transition-state theory on RPBE//r2SCAN+rVV10 gives the reaction PH3(g) + Cl* → PH2* + HCl(g) (exchange with a surface group; the molecule's H atom bonds to the surface group's Cl atom, and the rest of the molecule stays on the surface) at a surface Ga atom on otherwise clean GaAs(001)-c(4×4)α (a neighbouring As bears H, the dimer is the middle one of its block, 1.28 nm² cell) (remark: not checked against measurements; the barrier may be largely the molecule's release from another site) a log₁₀ of the rate of crossing the barrier from the gas, per free site, in s⁻¹, at p = 1 Torr and T = 400 °C of -6.4, a log₁₀ of the rate of crossing the barrier from the gas, per free site, in s⁻¹, at p = 1 Torr and T = 550 °C of -4.5, a log₁₀ of the rate of crossing the barrier from the gas, per free site, in s⁻¹, at p = 1 Torr and T = 700 °C of -3.2, a lg(k/s⁻¹), adsorbed state → TS, at 400 °C of 2.0 and a lg(k/s⁻¹), adsorbed state → TS, at 550 °C of 4.0. transition-state theory on HSE06-D3(BJ)//r2SCAN+rVV10 with a CCSD(T) cluster correction gives the etch step (*O)SiCl3 + HCl(g) → *OH + SiCl4(g) (HCl breaking the last Si-O back bond; once the site has reacted with 2 HCl) on α-cristobalite SiO$_{2}$(101) with a surface Cl concentration of 4.9 × 10¹⁴ atoms/cm² (in-plane cell area of 1.63 nm²) (remark: r2SCAN+rVV10 missed its lab check on barriers) a base-10 logarithm of the reaction rate in s⁻¹ per unoccupied site, starting from the gaseous reactant at 1 Torr and 25 °C of -23.3, a base-10 logarithm of the reaction rate in s⁻¹ per unoccupied site, starting from the gaseous reactant at 1 Torr and 250 °C of -12.4, a base-10 logarithm of the reaction rate in s⁻¹ per unoccupied site, starting from the gaseous reactant at 1 Torr and 600 °C of -6.6, a log₁₀[k(25 °C)/s⁻¹] for reaction from the adsorbed complex of -17.7 and a log₁₀[k(250 °C)/s⁻¹] for reaction from the adsorbed complex of -5.7. transition-state theory on r2SCAN+rVV10 gives the reaction SiHCl3(g) + H* → SiHCl2* + HCl(g) (exchange with a surface group; the two bonds swap partners) at a surface Ge atom on H-covered Ge(001)-2×1 (2.56 nm² cell) (remark: not checked against measurements) a log₁₀ of the rate of crossing the barrier from the gas, per free site, in s⁻¹, at p = 1 Torr and T = 300 °C of -10.7, a log₁₀ of the rate of crossing the barrier from the gas, per free site, in s⁻¹, at p = 1 Torr and T = 400 °C of -8.8, a log₁₀ of the rate of crossing the barrier from the gas, per free site, in s⁻¹, at p = 1 Torr and T = 500 °C of -7.3, a lg(k/s⁻¹), adsorbed state → TS, at 300 °C of -1.8, a lg(k/s⁻¹), adsorbed state → TS, at 400 °C of 0.4 and a lg(k/s⁻¹), adsorbed state → TS, at 500 °C of 2.0. transition-state theory on r2SCAN+rVV10 gives the etch step Cl2(g) → Cl (on a further Si and its neighbour Si) + Cl (on the site's own Si), with the surface's Si-Si parted (the first reaction of Cl2 near the Si-Si chain bond of (*Si)(*SiF)2SiF) on (110)-oriented silicon in which every top surface atom carries one F atom (in-plane cell area of 1.25 nm²) (remark: this method missed its lab check on barriers; a higher saddle may lie on the way; another bond may react more easily) a base-10 logarithm of the reaction rate in s⁻¹ per unoccupied site, starting from the gaseous reactant at 1 Torr and 25 °C of -5.7, a base-10 logarithm of the reaction rate in s⁻¹ per unoccupied site, starting from the gaseous reactant at 1 Torr and 250 °C of -2.3, a base-10 logarithm of the reaction rate in s⁻¹ per unoccupied site, starting from the gaseous reactant at 1 Torr and 600 °C of -0.4, a log₁₀[k(25 °C)/s⁻¹] for reaction from the adsorbed complex of -0.1, a log₁₀[k(250 °C)/s⁻¹] for reaction from the adsorbed complex of 4.9 and a log₁₀[k(600 °C)/s⁻¹] for reaction from the adsorbed complex of 7.5. transition-state theory on ωB97M-V//r2SCAN+rVV10 with a CCSD(T) cluster correction gives the reaction O-H* + InMe3 → O-InMe2* + CH4 (first ligand exchange) on Si$_{0.5}$Ge$_{0.5}$(100) surface with every dimer capped by OH at Si and H at Ge, on alternating sides of the row (surface supercell of 1.22 nm²) (remark: r2SCAN+rVV10 missed its lab check on barriers; one random arrangement of the alloy) a log₁₀ of the rate of crossing the barrier from the gas, per free site, in s⁻¹, at p = 1 Torr and T = 100 °C of 0.8, a log₁₀ of the rate of crossing the barrier from the gas, per free site, in s⁻¹, at p = 1 Torr and T = 200 °C of 0.5, a log₁₀ of the rate of crossing the barrier from the gas, per free site, in s⁻¹, at p = 1 Torr and T = 300 °C of 0.2, a log₁₀ of the rate of crossing the barrier from the gas, per free site, in s⁻¹, at p = 1 Torr and T = 400 °C of 0.1, a lg(k/s⁻¹), adsorbed state → TS, at 100 °C of 1.2 and a lg(k/s⁻¹), adsorbed state → TS, at 200 °C of 3.6. transition-state theory on HSE06-D3(BJ)//r2SCAN+rVV10 with a CCSD(T) cluster correction gives the reaction N-SiH(NH2)2* + NH3 → N-Si(NH2)3* + H2 (co-reactant's ligand exchange; following N-H* + SiH2Cl2 → N-SiH2Cl* + HCl and then N-SiH2Cl* + NH3 → N-SiH2(NH2)* + HCl and then N-SiH2(NH2)* + NH3 → N-SiH(NH2)2* + H2; the grafted Si is bonded to one NH of the surface) on (0001) surface of β-Si$_{3}$N$_{4}$ covered with NH$_{2}$ (6.0 nm⁻²) and NH (6.0 nm⁻²) (simulation cell of area 1.50 nm²) (remark: r2SCAN+rVV10 missed its lab check on barriers; a higher saddle may lie on the way) a base-10 logarithm of the forward reaction rate (s⁻¹ per vacant site) for the gaseous reactant at 1 Torr and 100 °C of -17.5, a base-10 logarithm of the forward reaction rate (s⁻¹ per vacant site) for the gaseous reactant at 1 Torr and 200 °C of -13.4, a base-10 logarithm of the forward reaction rate (s⁻¹ per vacant site) for the gaseous reactant at 1 Torr and 300 °C of -10.7, a base-10 logarithm of the forward reaction rate (s⁻¹ per vacant site) for the gaseous reactant at 1 Torr and 400 °C of -8.8, a log10(k$_{f}$/s⁻¹) at 100 °C starting from the adsorbed pre-reaction complex of -12.1 and a log10(k$_{f}$/s⁻¹) at 200 °C starting from the adsorbed pre-reaction complex of -7.2.